At the r2SCAN+rVV10 level, a surface O atom (bonded to 2 Hf, and to Sn of the adsorbate; 0.6 Å below the adsorbate-free surface's top heavy atom; one of 2 alike) beside the adsorbed product of the step O-H* + Sn(NMe2)4 → O-Sn(NMe2)3* + HNMe2 on hydroxylated monoclinic HfO2(001) surface (7.6 bridging OH/nm²) (surface coverage 0.95 nm⁻²) (remark: the product may have lower forms) shows a shortest O–Hf bond length of 2.05 Å, a largest bond length d(O–Hf) of 2.16 Å and a length of the O-Sn bond to the adsorbed species of 2.12 Å.